Computed values

Formula	Case	Functional	Remark	Bader charge of the reacting C atom at the transition state [e]	Bader charge of the reacting H atom at the transition state [e]
bare Pt(111) surface	reaction Ru(tmm)(CO)3 → C7H5O3Ru* + H* (by C-H scission; Ru(tmm)(CO)3 = tricarbonyl(trimethylenemethane)ruthenium) at a full inhibitor layer of pyridine (bound by pyridine → C5H4N* + ½ H2; 4.2 per nm²), less one molecule per cell,, 1.67 nm² supercell	r²SCAN+rVV10	the inhibitors move aside, over an unknown barrier	-0.19	0.04